orthorhombic Si$_{2}$GeSn [Pmm2] (+3% biaxial strain in the (001) plane) was studied in B3PW91, where its calculated band-gap energy equals 1.01 eV.
Within rVV10, monoclinic C$_{3}$HClS$_{3}$ [P2$_{1}$/c] is found to have a formation enthalpy of 0.03 eV atom⁻¹.
Within r2SCAN meta-GGA, rhombohedral Mg$_{2}$AgO$_{6}$Br [R3] (on the lattice of Mg2AgO6I) (remark: doubtful: the cell's symmetry or starting geometry may have kept it from a lower structure) is found to have an average nearest-neighbor distance of 1.999 angstrom and a ⟨d$_{NN}$⟩ (Br site, 6-fold coordination) of 2.009 angstrom.
orthorhombic Li$_{12}$As$_{2}$BiP [Imm2] was studied in HSE06 hybrid DFT, where its calculated band-gap energy equals 0.86 eV.
monoclinic K$_{2}$Au$_{2}$ZrTe$_{4}$ [C2] was studied in B1WC, where its calculated band-gap energy equals 1.08 eV.
Co3Mn2Pd2Ni [P-4m2] was studied in MACE-MPA-0 (machine-learned potential), where its G$_{H}$ equals 69.42 GPa, its E$_{Hill}$ equals 179.5 GPa, its C$_{11}$ equals 213.6 GPa, its C$_{12}$ equals 137.4 GPa, its C$_{13}$ equals 107.1 GPa and its C$_{33}$ equals 181.5 GPa.
Within r2SCAN meta-GGA, Ta5VPt2 [P-4m2] (no spin) (remark: doubtful: it includes the strain energy of another functional's geometry) is found to have an energy relative to the ferromagnetically initialized configuration of 90.64 meV per V atom.
orthorhombic ZrTi$_{3}$Si$_{2}$ [Fmm2] was studied in PET-OMat-S (machine-learned potential), where its G$_{H}$ equals 88.62 GPa, its E$_{Hill}$ equals 217.1 GPa, its ν$_{H}$ equals 0.225, its polycrystalline longitudinal sound velocity equals 7.181 km/s, its shear sound speed (polycrystalline) equals 4.278 km/s and its Debye temperature Θ$_{D}$ from the average sound velocity equals 552.4 K.
Within DFT (PBEsol), K4NiO4 [C2/m] is found to have a formation enthalpy of -1.15 eV atom⁻¹.
Within DFT (PBEsol), trigonal Ti$_{6}$PdSn [P-3] is found to have a formation enthalpy of -0.39 eV atom⁻¹.
thortveitite-type In$_{2}$Si$_{2}$O$_{7}$ (-1.5% biaxial strain in the (010) plane) was studied in r2SCAN meta-GGA, where its effective mass of electrons equals 0.38 m₀.
triclinic C$_{10}$H$_{8}$N$_{2}$O$_{2}$Te [P-1] was studied in SevenNet-l3i5+D3(BJ) (machine-learned potential) (remark: doubtful: it relaxed to a cell whose proportions differ from the given one's by over 8%), where its cell volume per atom equals 10.5 A^3/atom.
Within r2SCAN meta-GGA, hexagonal LaNiAl [P-62m] (+1.6% biaxial strain in the (0001) plane) is found to have a density of electronic states g(E) within roughly 0.2 eV on either side of the Fermi level of 0.742 states/eV per atom, a strain energy E$_{s}$ of 2.520 meV/atom and an average in-plane stress (tensile positive) of 1.108 GPa.
orthorhombic PdSn (+1.6% uniaxial strain along [010]) was studied in SOGGA, where its density of electronic states g(E) within roughly 0.2 eV on either side of the Fermi level equals 0.253 states/eV per atom.
Within DFT (PBEsol), VMo2S4 [C2/m] (+2.4% uniaxial strain along [001], other dimensions held) is found to have a net magnetization of 0.24 μB/atom.
monoclinic Co$_{10}$CuPd [Cm] was studied in r2SCAN meta-GGA (remark: doubtful: it includes the strain energy of another functional's geometry), where its formation enthalpy equals 0.06 eV atom⁻¹.